According to RPBE at r2SCAN's lattice, a beryllium interstitial defect (Beᵢ) in gallium mononitride (charge +2, C3v symmetry, local vibrational mode: the 2nd highest of 3, in a phonon gap) (remark: its lab check passed, but had no case like this) has a harmonic wavenumber of 475 cm-1.